We ran PBEsol+D3 on the MgCd₂S₂Se(1 0 0) surface (No. 44) (4.1 Å thick layer) (remark: doubtful: it includes the strain energy of another functional's geometry) and found that its surface formation energy is 0.61 J m⁻².

When KCuO (No. 139) is calculated with vdW-DF-cx, the theoretical widest band gap in the vicinity of the Fermi level is 1.322 eV and the theoretical occupied-unoccupied gap is 1.322 eV.

We ran PET-OMat-S+D3(BJ) (machine-learned potential) on a neutral S vacancy defect (site 1 of 6) in HfZrPtS₆ (No. 156) (36-atom simulation cell, with respect to the elemental phases) and found that its defect formation energy is 4.02 eV.

When the (110) surface of W5Mo3 (P4/mmm) (4.4 Å film) is calculated with WC (remark: doubtful: it includes the strain energy of another functional's geometry), the surface formation energy is 3.37 J m⁻².

We ran HSE06 on a neutral Tl vacancy defect in AgTlI₂ (No. 140) (cell size N_atoms = 32) and found that its theoretical widest band gap in the vicinity of the Fermi level is 2.530 eV and its theoretical occupied-unoccupied gap is 0.000 eV.

When the AuAsTe(0 0 1) surface (No. 12) (13.1 Å thick layer) is calculated with HSE06, the ionization potential (IP) is 4.81 eV.

When Zr₂NbCN₂ (No. 139) is calculated with PET-OMAD-S (machine-learned potential) (remark: without LO-TO splitting), the highest Γ-point phonon frequency is 639 cm^-1.

When an O atom occupying a N lattice site (next to 3 Ta and 3 W) in TaW₃N₄ (No. 187) (on 1 of 16 sublattice sites) is calculated with r2SCAN (remark: doubtful: the cells may differ in a second way, such as a distortion that only some of them made, so their differences needn't come from the stated change), the cell length a is 2.881 angstrom, the unit-cell edge length c is 11.62 angstrom, the average bond length at the dopant site (6 nearest neighbors) is 2.301 angstrom and the per-atom volume change ΔV/V_0 is 1.088 %.

We ran LDA on ordered Hg₀.₂Zn₀.₈S₀.₄Te₀.₆ (No. 8) and found that its theoretical band-gap energy is 0.35 eV.

When Co4Pd2Ni (R3m) is calculated with PBEsol, the density of electronic states g(E) within roughly 0.4 eV on either side of the Fermi level is 1.166 states/eV per atom, the spin polarization P close to the Fermi level is -62.84 % and the maximum site-projected spin moment is 1.857 Bohr magnetons.

We ran PBEsol on a neutral In vacancy defect (site 1 of 2) in ZnIn₂VO₆ (No. 1) (cell size N_atoms = 30) and found that its net magnetic moment of the simulation cell (spin only) is 0.000 Bohr magnetons and its maximum site-projected spin moment is 0.000 Bohr magnetons.

When a neutral Mg vacancy in Mg2InAl3O8 (C2/m) (28-atom cell) is calculated with PBEsol+SOC, the net magnetic moment of the simulation cell (spin only) is 2 Bohr magnetons, the maximum site-projected spin moment is 0.398 Bohr magnetons and the maximum on-site orbital magnetic moment (absolute value) is 0.002 Bohr magnetons.

When V₉Mo (No. 12) is calculated with r2SCAN, the density of electronic states g(E) within roughly 0.4 eV on either side of the Fermi level is 1.431 states/eV per atom.

We ran r2SCAN+rVV10 on the (100) surface of WCoPt2 (I4/mmm) (7.5 Å film) (remark: doubtful: it includes the strain energy of another functional's geometry) and found that its surface formation energy is 2.83 J m⁻².

When Sr₃CoC₃PN₂ (No. 6) is calculated with HSE06, the mean nearest-neighbour distance of N is 1.222 angstrom and the mean nearest-neighbour distance of P is 1.693 angstrom.

When the V₂Ru₂Ga(1 1 0) surface (No. 63) (11.9 Å thick layer) is calculated with HSE06, the theoretical band-gap energy is 0.00 eV.